Simulation summary

MgLaScO4 [I4mm] by SCAN (remark: doubtful) -> harmonic mean of the directional hole effective masses 2.873 m_e